[HSE06] monoclinic HfO2 (P21/c), Mg on Hf's site next to Ta on Hf's site, charge 0, spin 1/2, about C1 symmetry, nucleus: Hf with 7 O at 2.03 to 2.21 Å, 2.17 Å from the atom with the most spin (remark: this charge is never the stable one; the isotropic part lacks core polarization): isotropic hyperfine coupling constant of ¹⁷⁷Hf = -19.1 MHz, dipolar ¹⁷⁷Hf hyperfine coupling constant T (A∥ = a_iso + 2T) = -0.88 MHz